Calculated properties

DFT (PBE) predicts that a neutral yttrium-site vacancy (V$_{Y}$) in BiYO$_2$Te (space group I4mm) (25 atoms per supercell) (remark: doubtful: the moment doesn't fit the electron count, so bands are partly filled on this k-mesh) has a total spin moment per cell of 0.559 μB and a largest local magnetic moment (spin contribution) of 0.121 μB.
HSE06+D3(BJ) predicts that ordered HfMo$_{0.5}$W$_{0.5}$O$_5$ (space group Pm) has a calculated E$_g$ of 1.6 eV.